First-principles data

Ag3Al5 in Cm by r²SCAN -> near-Fermi-level density of states (DOS, window half-width ≈ 0.2 eV) 0.239 states/eV per atom
CoSe2, (100) film, about 9 Å thick by LDA -> near-Fermi-level density of states (DOS, window half-width ≈ 0.2 eV) 0.627 states/eV per atom
ScRhPtIn in I-4m2, (100) surface, 10.7 Å film by r2SCAN+D3(BJ)-ATM -> near-Fermi-level density of states (DOS, window half-width ≈ 0.2 eV) 0.411 states/eV per atom
K4PdAs2 in R-3m by v2-sregTM -> near-Fermi-level density of states (DOS, window half-width ≈ 0.2 eV) 0.842 states/eV per atom
(110)-oriented WNi3Zn2 surface in P4/mmm, tetragonal, 3.8 Å thick by vdW-DF-cx -> near-Fermi-level density of states (DOS, window half-width ≈ 0.2 eV) 0.849 states/eV per atom
(110)-oriented Mg4In2N surface in I41/amd, tetragonal, 6.2 Å thick by HISS -> near-Fermi-level density of states (DOS, window half-width ≈ 0.2 eV) 0.389 states/eV per atom
(010)-oriented V3Cr surface in Immm, orthorhombic, 8.3 Å thick by LDA -> near-Fermi-level density of states (DOS, window half-width ≈ 0.2 eV) 1.311 states/eV per atom
Sc4AgZn5 in P4/mmm, tetragonal by r²SCAN -> near-Fermi-level density of states (DOS, window half-width ≈ 0.2 eV) 0.612 states/eV per atom
(11-20)-oriented CoCuSnBi surface in P3m1, trigonal, 4.1 Å thick by HSE06 (remark: doubtful) -> near-Fermi-level density of states (DOS, window half-width ≈ 0.2 eV) 0.357 states/eV per atom
Ti3VTe8 in R-3m, rhombohedral, sheet, 2 ML by vdW-DF-cx -> near-Fermi-level density of states (DOS, window half-width ≈ 0.2 eV) 0.609 states/eV per atom, spin polarization ratio near the Fermi energy 44.71 %, maximum local spin moment 1.532 μB
(100)-oriented Hf4AlP surface in I422, tetragonal, 9.8 Å thick by HSE06 -> near-Fermi-level density of states (DOS, window half-width ≈ 0.2 eV) 0.412 states/eV per atom
TiW2 in I4/mmm, (001) surface, 14.2 Å film by r²SCAN -> near-Fermi-level density of states (DOS, window half-width ≈ 0.2 eV) 1.137 states/eV per atom
MgPt5Pd2 in I4/mmm, (100) surface, 5.8 Å film by r²SCAN -> near-Fermi-level density of states (DOS, window half-width ≈ 0.2 eV) 1.308 states/eV per atom
SrPtGa in P-6m2, hexagonal by optB88-vdW -> near-Fermi-level density of states (DOS, window half-width ≈ 0.2 eV) 0.592 states/eV per atom, average v_F 5.815 10⁵ m/s
(001)-oriented AuAgSn2 surface in P21/m, monoclinic, 7.0 Å thick by vdW-DF -> near-Fermi-level density of states (DOS, window half-width ≈ 0.2 eV) 0.413 states/eV per atom
Ag2Zn2Sn in P4/mbm by PBEsol -> near-Fermi-level density of states (DOS, window half-width ≈ 0.2 eV) 0.315 states/eV per atom